Simulation summary

r2SCAN predicts that an O vacancy with added F near the interface of amorphous Al2O3 on amorphous SiO2 (5.2 Å into the amorphous Al2O3 from interface 1) (remark: one site in one model; the glass itself may hold the carrier; includes a wider rearrangement of the stack; the same calculation in HSE06 missed its lab check) has a transition level above valence band of amorphous Al2O3 (+1/-1) of 4.27 eV. PBEsol on HSE06 geometries predicts that the N–Sr complex (N_O–Sr_Hf) in ZrHfO₄ (space group Pc) (polar orthorhombic phase, Hf and Zr in alternate (001) planes, charge 0, spin 1/2, on the O site with 2 Hf and 1 Zr at a mean 2.11 Å, about C1 symmetry, nucleus: Zr with 6 O at 1.99 to 2.26 Å and 1 N at 2.19 Å, 2.19 Å from the atom with the most spin) (remark: the isotropic part lacks core polarization) has an axial ⁹¹Zr hyperfine coupling b (A∥ = a + 2b) of 0.51 MHz. harmonic transition-state theory on rev-vdW-DF2 predicts that the loss of one N(CH₃)₂ ligand from Al(N(CH₃)₂)3Cl* to form Al(N(CH₃)₂)2Cl* + N(CH₃)₂* on the Al-terminated Ni₂Al₃(10-11) facet (remark: this method missed its lab check on barriers) has a log10 of the forward rate constant in s⁻¹ (200 °C) of 7.9, a log10 of the forward rate constant in s⁻¹ (300 °C) of 8.9, a log10 of the forward rate constant in s⁻¹ (400 °C) of 9.6 and a log10 of the backward rate constant in s⁻¹ (300 °C, per site at unit coverages) of -0.9. HSE06 predicts that the F-decorated V_O near the interface between the (100) face of orthorhombic Hf₀.₅Zr₀.₅O₂ and amorphous SiO₂ (3.0 Å into the orthorhombic Hf0.5Zr0.5O2 from interface 1) (remark: one site in one model; not checked against measurements) has a binding energy (positive if bound) relative to interstitial F 3.5 Å into the orthorhombic Hf0.5Zr0.5O2 (Fermi level at the CBM of orthorhombic Hf0.5Zr0.5O2) of -0.58 eV. HSE06 predicts that the As–Mg complex (As_Si–Mg_Si) in 4H-SiC (4H polytype, charge +1, spin 1, on the hexagonal site of Si and the quasi-cubic site of Si, about Cs symmetry, nucleus: C with 3 Si at 1.84 to 1.85 Å and 1 Mg at 2.11 Å, 3.49 Å from the atom with the most spin, mean of 2 alike) has a principal ¹³C hyperfine value (smallest in size) of 0.50 MHz, a principal ¹³C hyperfine value (middle in size) of -1.48 MHz, a principal ¹³C hyperfine value (largest in size) of 51.9 MHz and a core-polarization part of the isotropic ¹³C hyperfine coupling of -21.2 MHz. harmonic transition-state theory on rev-vdW-DF2 predicts that the reaction Ir(EtCp)(cod)* → Ir(cyclo[C(CHCH3)CHCHCHCH])(cod)* + H* on Ir(111) precovered with 5.6 CO per nm² (1.61 nm² cell, cod: 1,5-cyclooctadiene) (remark: this method missed its lab check on clean surfaces' barriers; the barrier may be too high, as the path starts above the reactants' lowest state; any barrier to entering the layer is left out; only an estimate, as no saddle converged; may be too fast, as any rise to the separated fragments isn't counted) has a log10 of the reaction probability per collision from the gas (300 °C, if the layer doesn't block it) of -1.7. HISS predicts that interstitial In near the interface in model 2 of a-SiO₂ on a-InGaZnO₄ (0.6 Å into the amorphous SiO2 from interface 1, bonded to 6 O at charge +3, bonded to 6 O at charge +1) (remark: one site in one model; a metastable level in HSE06; the same calculation in HSE06 missed its lab check) has a transition level above valence band of amorphous InGaZnO4 (+2/+1) of 2.30 eV. r2SCAN gives an O atom (bonded to 2 Ga and 1 Zn; 2.88 Å from the defect) at an O vacancy holding one H (charge +1; as H on metal; the missing O was bonded to 2 Ga and 1 Zn; nearest metals Zn at 1.9 Å, Ga at 2.0 Å, Ga at 3.1 Å, Zn at 3.3 Å and Zn at 3.5 Å) in a-GaZnO (Ga:Zn = 1:1) (remark: not checked against measurements; a learned potential made the glass; without the cell's charged background, about 0.2 eV higher per unit of positive charge; with the core hole its sign may differ) an initial-state O 1s binding-energy shift (relative to its element's mean in the defect-free film) of 0.20 eV and an initial-state O 1s binding-energy shift (relative to the same atom without the defect) of -0.01 eV. r2SCAN+rVV10 predicts that the reaction Hf-O + H2 → Hf-H + H-O of one molecule with one Hf-O bond in vitreous Hf₂Si₂O₅N₂ (at one 2.17 Å bond picked as typical, with the attacked Hf bonded to 6 O and 1 N, and the leaving O to 1 Si and 2 Hf at angles of 98° and 121° to the bond) (remark: a learned potential made the glass; the attacked bond doesn't fully break) has a calculated gap of the cell at Γ (at the transition state) of 3.61 eV and a calculated gap of the cell at Γ (in the product) of 3.64 eV. r2SCAN gives SnCu₃ (space group Pmmn) (D0a structure, axes b < c < a, in tension along [100], other stresses relaxed) a strain energy (at 10.6% tensile strain) of 34.5 meV/atom, a strain energy (at 11.2% tensile strain) of 37.4 meV/atom and a strain energy (at 12.5% tensile strain) of 42.8 meV/atom. r2SCAN predicts that a Ga atom (bonded to 4 O at 1.81 to 1.94 Å) in a-GaZnO (Ga:Zn = 2:1) (defect-free, quenched sample 4) (remark: such values missed their lab check; a learned potential made the glass) has a quadrupole coupling C_Q of ⁷¹Ga of 23.1 MHz and a field-gradient asymmetry η of 0.39. HISS predicts that oxygen interstitial near the heterointerface of an amorphous Al₂O₃ film on amorphous InGa₃Zn₂O₈ (4.4 Å into the amorphous InGa3Zn2O8 from interface 1, bonded to 1 In + 2 O at charge +2, bonded to 1 Ga + 1 In + 1 Zn at charge -2) (remark: one site in one model; its depth differs with its charge; the same calculation in HSE06 missed its lab check) has a transition level above valence band of amorphous InGa3Zn2O8 (+2/+1) of 1.42 eV and a transition level above valence band of amorphous InGa3Zn2O8 (+1/0) of 1.68 eV. rev-vdW-DF2 gives Cu(P(CH3)3)(acac) adsorbed on Al-terminated θ-CuAl2(001) precovered with 16.4 H per nm² (1.83 nm² cell, acac: acetylacetonate) (remark: the surface itself rearranges; a bond is so stretched that an adsorbate may be little more than its pieces; the layer rearranges into a higher form than its reference, and a lower one may exist; an adsorbed state may be short-lived; it may split as it lands; may include a further rebuilding of the surface) a Cu-P bond length within the adsorbate of 2.25 Å and a C-P bond length within the adsorbate of 1.83 Å. r2SCAN+rVV10 predicts that zinc blende GaN co-doped with 16.7% Sr and 16.7% Sn on the cation sites (stress-free, one quasi-random Ga32Sr8Sn8N48 cell) (remark: not checked against measurements) has an energy relative to the wurtzite phase of 30.4 meV per formula unit. transition-state theory on r2SCAN+rVV10 gives the etch step *PH + HCl(g) → Cl (on 1 Ga) + *PH-H (HCl splitting its H-Cl bond; once the site has reacted with 1 HCl) on pristine GaP(110) surface (1.25 nm² cell) (remark: not checked against measurements) a log10 of the rate of crossing the barrier in s⁻¹ (from the gas at 1 Torr, per free site, 250 °C) of 2.3, a log10 of the rate of crossing the barrier in s⁻¹ (from the gas at 1 Torr, per free site, 600 °C) of 2.7, a log10 of the rate constant of crossing the barrier in s⁻¹ (from the adsorbed state, 25 °C) of -2.2, a log10 of the rate constant of crossing the barrier in s⁻¹ (from the adsorbed state, 250 °C) of 4.5 and a log10 of the rate constant of crossing the barrier in s⁻¹ (from the adsorbed state, 600 °C) of 8.0. rev-vdW-DF2 gives N diffusion into the Cu(110) surface (1.8 N atoms/nm², from its most stable site on the surface to that up to 2.15 Å deep) (remark: this method missed its lab check) an overall barrier (without zero-point energy) of 0.64 eV, a zero-point correction to the barrier of -0.01 eV and a rate prefactor (300 °C) of 6.5e+12 s⁻¹. RPBE ΔSCF on r2SCAN+rVV10 geometries predicts that a C atom (bonded to 3 H and N; C-N 1.42 Å; one of 2 alike) of intact adsorbed ZrCp(NMe2)3 on Ru(0001), with a quarter layer of O in hcp hollows (2×2) (coverage 0.99 per nm²) (remark: not checked against measurements) has a core-level C 1s binding-energy shift (relative to C bonded to 3 H and N in gaseous ZrCp(NMe2)3, after adding the adsorbate-free surface's work function) of -0.70 eV. HSE06 predicts that the Y–Zr complex (Y_La–Zr_La) in hexagonal La₂O₃ (charge 0, spin 1/2, about Cs symmetry, nucleus: La with 7 O at 2.34 to 2.77 Å, 6.46 Å from the atom with the most spin, mean of 2 alike) (remark: this charge is never the stable one; the isotropic part lacks core polarization) has an isotropic ¹³⁹La hyperfine coupling a of 16.1 MHz and an axial ¹³⁹La hyperfine coupling b (A∥ = a + 2b) of -0.28 MHz. RPBE//rev-vdW-DF2 predicts that the reaction Rh(cod)(Cp)* → Rh(cyclo[CCHCHCHCH])(cod)* + H* on Rh(211) precovered with 7.9 O per nm² (1.78 nm² cell, cod: 1,5-cyclooctadiene) (remark: the surface itself rearranges; the layer rearranges into a higher form than its reference, and a lower one may exist; an adsorbate's ring lies on the surface, and has nearly left its metal; the reactant is unbound in this method, so this means little) has an activation barrier from the adsorbed reactant of 0.74 eV. RPBE+D4 predicts that H diffusion along the coincidence interface of Ru(0001) with two sheets of graphene (matched at 13:16 surface cells, rotated by 13.9°, graphene strained by -1% and -1%) (remark: the same calculation in r2SCAN missed its lab check; an idealized interface; its electronic state is unsure; its dispersion energy is unsure) has a segregation energy from its most stable site in bulk Ru (negative if bound) of -0.32 eV. rev-vdW-DF2//r2SCAN+rVV10 predicts that the ligand transfer F* + Al(CH3)3 → CH3* + AlF(CH3)2, which hands CH3 to a top Ga atom (originally bonded to 3 F and 2 O) on surface-fluorinated β-Ga₂O₃(010), 11.6 F nm⁻² (1.37 nm² cell) (remark: not checked against measurements; the surface is metastable, as it has a lower form) has an energy of the most strongly bound state found (relative to the separated reactants) of -3.26 eV and a reaction energy (from the most strongly bound state found to the separated products) of 1.91 eV. r2SCAN ΔSCF on HSE06 geometries predicts that a C atom (bonded to 1 H at 1.11 Å and 3 Si at 1.94 to 1.99 Å; bonded to the added H; 6.9 Å into the 4H-SiC from the other interface) at interstitial H (charge +1; 7.3 Å into the 4H-SiC from the interface) in a stack of nitrided SiO2 on 4H-SiC(11-20) (remark: atoms' shifts narrowly missed their lab check; one small model of the interface) has a core-level C 1s binding-energy shift (relative to the same atom without the defect) of 1.66 eV. RPBE on rescaled rev-vdW-DF2 geometries predicts that N-terminated ε-TaN(10-11) with one Ta atom 3.3 Å below the surface replaced by Pt (remark: the same calculation in rev-vdW-DF2 missed its lab check on pure metals) has a substitution energy (Pt taken from solid Pt, Ta returned to solid Ta) of 3.71 eV. r2SCAN+rVV10 gives a C atom (in C11H10Co2O5; bonded to O and Co, and to 3 Mo of the surface; one of 4 alike) of the adsorbed product of the step CCTBA → CO* + C11H10Co2O5* (CCTBA dissociates at its Co-C bond) on clean (110) surface of molybdenum (coverage 0.89 per nm²) (remark: the product may have lower forms) a bond length C-O of 1.27 Å, a bond length C-Co of 1.91 Å, a shortest bond length C-Mo (to the surface) of 2.13 Å, a longest bond length C-Mo (to the surface) of 2.35 Å and a height above the adsorbate-free surface's top heavy atom of 1.7 Å.